ωB97X-D3(BJ) gives gaseous YBr (name: yttrium monobromide) a net Hirshfeld charge on the Y atom of 0.26 e and a net Hirshfeld charge on the Br atom of -0.26 e.